Ti4MoB2HTe (space group I4/mcm) (face: (0 0 1)) was studied in a learned potential, on slabs that it relaxed and DFT didn't, where its mean surface energy of the equilibrium shape, from slabs that a learned potential relaxed and DFT didn't equals 2.13 J/m², its share of the equilibrium shape on its main form of face, from slabs that a learned potential relaxed and DFT didn't equals 31 %, its flatness of the equilibrium shape, from slabs that a learned potential relaxed and DFT didn't equals 1.55, its elongation of the equilibrium shape, from slabs that a learned potential relaxed and DFT didn't equals 1, its sphericity of the equilibrium shape, from slabs that a learned potential relaxed and DFT didn't equals 0.93 and its share of the equilibrium shape on {001}, from slabs that a learned potential relaxed and DFT didn't equals 31 %. BiTe2 (space group P-3m1) was studied in r2SCAN meta-GGA, where its energy of formation equals -0.09 eV per atom. The (11-20) facet of GeSi11C12 (space group P3m1) was studied in band alignment (HSE06, as a correction to r2SCAN+rVV10), where its margin for making hydrogen at pH 7 by HSE06 equals 0.84 eV, its margin for making oxygen at pH 7 by HSE06 equals 1.01 eV and its limiting margin for splitting neutral water by HSE06 at the most stable face equals 0.84 eV. Cs2AgAlF6 (space group Fm-3m) was studied in r2SCAN+rVV10, where its energy of formation equals -3.12 eV per atom. The (010) surface of Ti3Ru6AlSi2 (space group Immm) was studied in r2SCAN meta-GGA, where its surface energy equals 2.47 J/m². YAgSe2 (space group Pnma) was studied in r2SCAN meta-GGA, where its density equals 5.74 g/cm³, its energy above competing phases equals 8 meV/atom and its cohesive energy equals 4.44 eV/atom. In experiments on YAgSe2 (orthorhombic, AgErSe2 type, P212121), the density is 5.79 g/cm³ (X-ray density). Mg31TiIrV15O72 (space group P3) was studied in r2SCAN meta-GGA, where its density equals 4.05 g/cm³, its energy above competing phases equals 76 meV/atom and its cohesive energy equals 5.58 eV/atom. Within RPBE, the (11-20) facet of Pd2PtSb3 (space group P6_322) is found to have an adsorption energy of H by RPBE of -0.03 eV, an adsorption energy of S by RPBE of -0.10 eV and an adsorption energy of H less that of S by RPBE of 0.07 eV.